{"formula": "thermal atomic layer deposition of Mo on Mo(321) from MoCl4 and SiH4, with MoCl4 dosed first", "case": "doses: 10 Pa for 2 s then 100 Pa for 10 s, with 5 s purges", "xc": "a mean-field microkinetic model on RPBE//rev-vdW-DF2 (worse than guessing on published processes)", "remark": "this model missed its lab check; every site acts as a step edge in the model; some by-products' volatility is assumed; self-limited growth, with solid Mo3Si favoured", "net Mo GPC at 100 °C [atoms/nm²]": 8.3, "net Mo GPC at 200 °C [atoms/nm²]": 6.4}